Computed values

[r2SCAN] Zr₂NiRu in P4/mmm (remark: metallic, and in good metals electrons carry most of the heat): B/G ratio = 2.54, speed of longitudinal sound waves = 5.42 km s⁻¹, vt = 2.75 km s⁻¹, Debye velocity = 3.08 km s⁻¹, T_Debye = 358 K, glass limit of κ_lat = 0.92 W/m-K
[r2SCAN] Ti2Pd9Bi in P4/mmm (remark: metallic, and in good metals electrons carry most of the heat): B/G ratio = 2.73, speed of longitudinal sound waves = 4.75 km s⁻¹, vt = 2.36 km s⁻¹, Debye velocity = 2.64 km s⁻¹, T_Debye = 315 K, glass limit of κ_lat = 0.84 W/m-K
[r2SCAN+U] SrMgCoF₆ in P3̄1c: B/G ratio = 2.53, speed of longitudinal sound waves = 5.51 km s⁻¹, vt = 2.80 km s⁻¹, Debye velocity = 3.14 km s⁻¹, T_Debye = 388 K, glass limit of κ_lat = 1.1 W/m-K
[r2SCAN+rVV10] C₂₀H₂₀CdN₂O₈ in P1̄: B/G ratio = 2.46, speed of longitudinal sound waves = 4.15 km s⁻¹, vt = 2.13 km s⁻¹, Debye velocity = 2.39 km s⁻¹, T_Debye = 340 K, glass limit of κ_lat = 1.1 W/m-K
[r2SCAN] ScNiZnAl in F4̄3m (remark: metallic, and in good metals electrons carry most of the heat): B/G ratio = 2.25, speed of longitudinal sound waves = 5.86 km s⁻¹, vt = 3.10 km s⁻¹, Debye velocity = 3.46 km s⁻¹, T_Debye = 421 K, glass limit of κ_lat = 1.1 W/m-K
[r2SCAN] YAuO₃ in P2₁/m: B/G ratio = 2.04, speed of longitudinal sound waves = 4.87 km s⁻¹, vt = 2.65 km s⁻¹, Debye velocity = 2.96 km s⁻¹, T_Debye = 377 K, glass limit of κ_lat = 1.0 W/m-K
[r2SCAN+U] Sr₃Co₂RuO₉ in P1: B/G ratio = 2.54, speed of longitudinal sound waves = 6.27 km s⁻¹, vt = 3.19 km s⁻¹, Debye velocity = 3.58 km s⁻¹, T_Debye = 466 K, glass limit of κ_lat = 1.3 W/m-K
[r2SCAN] Zr₁₀Si₃Sb₃ in P6̄2m (remark: metallic, and in good metals electrons carry most of the heat): B/G ratio = 2.39, speed of longitudinal sound waves = 5.28 km s⁻¹, vt = 2.73 km s⁻¹, Debye velocity = 3.06 km s⁻¹, T_Debye = 331 K, glass limit of κ_lat = 0.79 W/m-K